substitutional Cl (on Ti) at the (101) twin interface in Strukturbericht C54 TiSi2, solute loading 1.24 atoms nm⁻², a the shortest axis, c the longest by r2SCAN → smallest distance between an chlorine atom and any silicon atom 2.31 Å, smallest distance between an chlorine atom and any titanium atom 2.52 Å, q_Bader(Cl solute) -0.90 e, GB expansion along the plane normal, referenced to the clean GB 0.04 Å
an interstitial N2 molecule in amorphous In-Ga-Zn oxide (In:Ga:Zn = 1:2:1), mean over sites beside voids, Fermi level at the conduction band minimum, against N2 gas by HSE06 (remark: a learned potential made the glass; not checked against measurements; without dispersion) → ΔEf (charge 0) 1.08 eV